Calculated properties

trigonal SnSi2Ge3 (space group P3m1), neutral antisite Si on the Sn sublattice (site 1 of 2), 36-atom supercell, referenced to the pure elements
functional: LAK
remark: doubtful: it includes the strain energy of another functional's geometry
formation energy: -0.4 eV

O'3-sodium nickel oxide, neutral antisite Ni on the Na sublattice, 36-atom supercell, referenced to the pure elements
functional: DFT-PBEsol
remark: doubtful
formation energy: 2.1 eV

AlTa3C2 MAX phase, neutral vacancy on the Ta sublattice (3-fold site), 48-atom supercell, referenced to the pure elements
functional: DFT-PBEsol
formation energy: 3.8 eV

hexagonal ordered Ta0.5Nb0.5C (space group P-6m2), neutral vacancy on the C sublattice (next to 2 Nb and 3 Ta), 48-atom supercell, referenced to the pure elements
functional: PET-OMat-S (machine-learned potential)
formation energy: 1.6 eV

cubic Al2IrLi (space group Fm-3m), neutral vacancy on the Ir sublattice, 32-atom supercell, referenced to the pure elements
functional: rSCAN
remark: doubtful: it includes the strain energy of another functional's geometry
formation energy: 3.3 eV

PbSiGe2 (space group P1), neutral Pb vacancy (site 2 of 2), 32-atom cell, from the pure elements
functional: PET-OMAD-S (machine-learned potential)
formation energy: 1.4 eV

trigonal Hf5TaCN5 (space group P3m1), neutral vacancy on the N sublattice (site 3 of 5), 36-atom supercell, referenced to the pure elements
functional: DFT-PBEsol
formation energy: 3.2 eV

rhombohedral Li2GeTeO6 (space group R3), neutral antisite Te on the Li sublattice (3-fold site), 40-atom supercell, referenced to the pure elements
functional: DFT-PBE
remark: doubtful
formation energy: 5.9 eV